Simulation summary

GGA-PBE predicts that LiVO$_2$ in I4$_1$/amd has a volume per atom of 8.8 Å³ per atom.
GGA-PBE predicts that LaRhGe$_3$ in I4mm (remark: doubtful: it includes the strain energy of another functional's geometry) has a formation enthalpy of -0.70 eV per atom.
GGA-PBE gives Pb$_2$F$_2$ClBr in P4mm a volume per atom of 22.4 Å³ per atom.
GGA-PBE gives Cd$_2$HgS$_2$Se in P3m1 ((0001) biaxial strain, ε = +0.8%) a strain energy E$_s$ of 0.755 meV atom⁻¹ and a mean in-plane normal stress in the tension-positive convention of 0.661 GPa.
r2SCAN+D4 predicts that CaMg$_2$As$_2$ in P$\bar{3}$m1 has a Debye temperature Θ$_D$ from the average sound velocity of 402.0 K.
GGA-PBEsol gives TaMoCo$_6$ in P4/mmm a crystallographic density D$_x$ of 11.57 g/cm³, a ⟨d$_{NN}$⟩ of 2.494 Å, a lattice parameter along the a axis of 3.562 Å, a cell length c of 7.128 Å and a mean distance between the molybdenum site and the 12 closest atoms of 2.497 Å.
PET-MAD-S 1.6 (machine-learned potential) predicts that MgHg$_3$Zn$_2$S$_6$ in P3m1 has a K$_0$ of 61 GPa.
GGA-PBEsol predicts that MoCr2Si6 in C222 (+1% biaxial strain in the (010) plane) has a volume per atom of 12.4 Å³ per atom.
r²SCAN gives LuYOsZn in F$\bar{4}$3m a DOS near E$_F$ (about ±0.2 eV) of 0.485 states/eV per atom and an average electron speed at the Fermi level of 5.671 10⁵ m/s.
GGA-PBE predicts that CuSe$_3$ in P4/mmm has a volume per atom of 23.4 Å³ per atom.
CHGNet 0.3.0 (machine-learned potential) gives a sheet of SnSSe (+2% biaxial strain in its plane) a strain energy E$_s$ of 2.857 meV atom⁻¹ and a mean normal membrane stress (tension positive) of 0.534 N/m.
GGA-PBEsol gives MgLi$_2$ in Fd$\bar{3}$m a formation enthalpy of 0.00 eV per atom.
PET-MAD-S 1.6+D3(BJ) (machine-learned potential) predicts that MgBrI in P3m1 (-1.6% uniaxial strain along [11-20]) (remark: without LO-TO splitting) has a highest Γ-point phonon frequency of 287 cm⁻¹.
GGA-PBEsol predicts that lonsdaleite (C) in P6$_3$/mmc ((0001) biaxial strain, ε = +1%) has a strain perpendicular to the (0001) plane of -0.025 %.
GGA-PBEsol gives AuAg$_3$ in Pmmn a volume per atom of 16.7 Å³ per atom.
HSE03 predicts that ordered Sn$_{0.5}$Ge$_{0.5}$ in P6$_3$mc has a calculated bandgap of 0.00 eV.